| formula | case | theory | remark | result |
|---|---|---|---|---|
| β-Si3N4(0001) surface with 6.0 NH2 and 6.0 NH groups per nm² | surface N atom (bonded to 3 H and Si; donating an H bond to N, donating an H bond to O, donating an H bond to S; level with the adsorbate-free surface's top heavy atom) beside reacted MeSO3H (split into CH3O3S (with no bond to the surface) and H (on N)), adsorbate coverage of 0.67 per nm² | r²SCAN on r²SCAN+rVV10 geometries | other products may be lower | Bader charge of N (ground state) -1.54 e; Bader charge of N (with the core hole, counting its charge) -1.42 e |
| AlN(10-10) with 1 ML of NH2 on Al and 1 ML of H on N (1 ML = one per top-layer atom of that element) | surface N atom (bonded to 3 Al, and to Al of the adsorbate; 1.7 Å below the adsorbate-free surface's top heavy atom) beside the adsorbed product of the step N-AlEt2* + NH3 → N-AlEt(NH2)* + C2H6 (earlier: AlEt3 monomer binds at N-H and loses Et as C2H6), adsorbate coverage of 1.08 per nm² | r²SCAN on r²SCAN+rVV10 geometries | the product may have lower forms | Bader charge of N (ground state) -2.41 e; Bader charge of N (with the core hole, counting its charge) -1.77 e |
| gallium nitride | (N_{i}–S_{N}) defect complex, charge 0, atom: N with 1 S at 1.64 Å and 3 Ga at 1.87 to 2.28 Å, 1.6 Å from the defect | DFT-r2SCAN | - | Bader charge of N (ground state) -1.58 e; change in the Bader charge of N (from the perfect crystal) 0.03 e |
| α-cristobalite SiO2(101) slab with single (Q3) silanols at a coverage of 4.9 nm⁻² | N atom (in a molecule with no bond to the surface; bonded to H, C and Si; accepting an H bond from O, donating an H bond to O; one of 2 alike) of intact adsorbed SiH2(NHtBu)2, adsorbate coverage of 0.61 per nm² | r²SCAN on r²SCAN+rVV10 geometries | - | Bader charge of N (ground state) -1.59 e; Bader charge of N (with the core hole, counting its charge) -1.37 e; adsorbate's gain of Bader electrons with the core hole (which overstates the charge transfer) 0.11; range of the initial-state N 1s shifts over the like atoms (highest less lowest) 0.17 eV |